First-principles data

## Ta2NbTe6 (C2/m), (010) surface, 3.6 Å thick film
r²SCAN results
work function: 4.93 eV

## yttrium monochloride (YCl) (R-3m), 2D sheet, 1L nanosheet
GGA-PBEsol results
work function: 4.83 eV